DFT results

formula; system; theory; remark; result
the reaction SiF3N(CH3)2* → SiF2N(CH3)2* + F* on Si/Ti-terminated C54-TiSi2(131) (axes a < b < c); -; optB88-vdW//rev-vdW-DF2; "the same calculation in rev-vdW-DF2 missed its lab check; DFT didn't follow the whole path"; "energy barrier for the surface reaction from the adsorbed initial state 0.24 eV; apparent activation barrier, referenced to the gas-phase reactant -0.95 eV"
CH3CH2I* → CH2CH2I* + H* on Cp-precovered Mo(110) (2.3 Cp/nm²); supercell area of 1.75 nm²; RPBE//rev-vdW-DF2; "the saddle is mainly another motion than the bond's breaking; further bonds break past the saddle"; energy barrier for the surface reaction from the adsorbed initial state 0.28 eV
the reaction Ir(acac)(CO)2* → Ir(CH3C(O)CHC(CH2)O)(CO)2* + H* on Ir(100); acac: acetylacetonate; rev-vdW-DF2; "this method missed its lab check; it probably has a faster way to split"; "energy barrier for the surface reaction from the adsorbed initial state 0.59 eV; apparent activation barrier, referenced to the gas-phase reactant -2.88 eV"
the reaction CH3CH2I* → C2H5* + I* on Ru(0001) precovered with 9.8 CO per nm²; 1.02 nm² cell; optB88-vdW//rev-vdW-DF2; the same calculation in rev-vdW-DF2 missed its lab check on clean surfaces' barriers; "energy barrier for the surface reaction from the adsorbed initial state 0.71 eV; reverse reaction barrier with respect to separately adsorbed products 1.31 eV; transition-state destabilization relative to the clean surface, both energies referenced to the gas (positive = less stable) 0.62 eV"
the reaction COOH* → CO* + OH* on Al-terminated NiAl(100); -; rev-vdW-DF2; this method missed its lab check; energy barrier for the surface reaction from the adsorbed initial state 0.64 eV
reaction Al(N(CH3)2)Cl* → AlCl* + N(CH3)2* on Al/Cu-terminated θ-CuAl2(101); -; RPBE//rev-vdW-DF2; -; energy barrier for the surface reaction from the adsorbed initial state 0.53 eV
reaction HI* → H* + I* on Rh(111) precovered with 1.9 (EtCp) per nm²; supercell area of 1.57 nm²; r2SCAN+rVV10//rev-vdW-DF2; "the same calculation in rev-vdW-DF2 missed its lab check on clean surfaces' barriers; the saddle is mainly another motion than the bond's breaking; the slab's lower magnetic state isn't used"; "energy barrier for the surface reaction from the adsorbed initial state 0.08 eV; reverse reaction barrier with respect to separately adsorbed products 2.42 eV"
NiSi(010) surface step SiF3CH3(ad) → SiF2CH3(ad) + F(ad) (Ni/Si-terminated, cell edges b < a < c); -; r2SCAN+rVV10//rev-vdW-DF2; the same calculation in rev-vdW-DF2 missed its lab check; "energy barrier for the surface reaction from the adsorbed initial state 0.73 eV; apparent activation barrier, referenced to the gas-phase reactant 0.39 eV"
HBr* → Br* + H* on the Si-terminated HfSi(210) surface (b < c < a setting); -; r2SCAN+rVV10//rev-vdW-DF2; "the same calculation in rev-vdW-DF2 missed its lab check; the saddle is mainly another motion than the bond's breaking"; "energy barrier for the surface reaction from the adsorbed initial state 0.02 eV; apparent activation barrier, referenced to the gas-phase reactant -0.63 eV"
reaction Ru(dmbd)(CO)* → Ru(CO)* + dmbd* on Al/Ru-terminated RuAl(110); dmbd: 2,3-dimethylbutadiene; r2SCAN+rVV10//rev-vdW-DF2; "the same calculation in rev-vdW-DF2 missed its lab check; close to its periodic image, so may depend on the cell's size; the slab's lower magnetic state isn't used"; energy barrier for the surface reaction from the adsorbed initial state 1.13 eV
loss of fluorine from Al(N(CH3)2)2F* to form Al(N(CH3)2)2* and F* on aluminum-terminated Ni2Al3(10-11); -; optB88-vdW//rev-vdW-DF2; the same calculation in rev-vdW-DF2 missed its lab check; "energy barrier for the surface reaction from the adsorbed initial state 1.23 eV; apparent activation barrier, referenced to the gas-phase reactant -2.21 eV"
the reaction CH3C* → CH2C* + H* on Co/Si-terminated CoSi2(110); -; r2SCAN+rVV10//rev-vdW-DF2; the same calculation in rev-vdW-DF2 missed its lab check; energy barrier for the surface reaction from the adsorbed initial state 0.99 eV
MoI4* → MoI3* + I* on the Si-terminated tetragonal MoSi2(112) surface with 6.5 CH3/nm² preadsorbed; supercell area of 1.24 nm²; r2SCAN+rVV10//rev-vdW-DF2; "the same calculation in rev-vdW-DF2 missed its lab check on clean surfaces' barriers; the surface itself rearranges; the layer has a lower arrangement that the search missed; the barrier may be far too high, as the path may not begin at the reactant's lowest pose; the layer rearranges into a higher form than its reference, and a lower one may exist; close to its periodic image, so may depend on the cell's size; may include a further rebuilding of the surface; getting through the layer probably has a higher barrier"; energy barrier for the surface reaction from the adsorbed initial state 1.14 eV
F-transfer step from adsorbed PF2O to the Pt(111) surface, PF2O* → PFO* + F*; -; RPBE//rev-vdW-DF2; -; energy barrier for the surface reaction from the adsorbed initial state 1.74 eV
cleavage of bromine from surface-bound CH3Br, with CH3 and Br both staying adsorbed, on Mo5Si3(110) terminated by silicon; -; optB88-vdW//rev-vdW-DF2; the same calculation in rev-vdW-DF2 missed its lab check; "energy barrier for the surface reaction from the adsorbed initial state 0.32 eV; apparent activation barrier, referenced to the gas-phase reactant -0.30 eV"
the reaction WOF4* → WOF3* + F* on Si-terminated tetragonal WSi2(112) precovered with 3.2 N(CH3)2 per nm²; 1.24 nm² cell; RPBE//rev-vdW-DF2; "DFT didn't follow the whole path; the reactant is unbound in this method, so this means little"; energy barrier for the surface reaction from the adsorbed initial state 0.80 eV
F-transfer step from adsorbed PFO to the Co(0001) surface, PFO* → PO* + F*; -; RPBE//rev-vdW-DF2; -; energy barrier for the surface reaction from the adsorbed initial state 0.74 eV
TiF4* → TiF3* + F* on H-precovered, Al-terminated Al3Ti(110) (17.1 H/nm²); supercell area of 1.4 nm²; rev-vdW-DF2; "this method missed its lab check on clean surfaces' barriers; the layer rearranges into a higher form than its reference, and a lower one may exist; the search may have missed a lower arrangement of the layer"; "energy barrier for the surface reaction from the adsorbed initial state 0.41 eV; apparent activation barrier, referenced to the gas-phase reactant -0.59 eV"
reaction HfH(cyclo[CCHCHCHCH])Cp(NH)Cl* → HfH(cyclo[CCHCHCHCH])CpCl* + NH* on Hf/N-terminated HfN(100); -; optB88-vdW//rev-vdW-DF2; "the same calculation in rev-vdW-DF2 missed its lab check; the barrier may be too low, as DFT didn't follow the whole path"; energy barrier for the surface reaction from the adsorbed initial state 2.07 eV
the reaction Zr(MeCp)* → Zr(cyclo[C(CH3)CHCCHCH])* + H* on Al-terminated D023-ZrAl3(110); -; RPBE//rev-vdW-DF2; -; energy barrier for the surface reaction from the adsorbed initial state 1.92 eV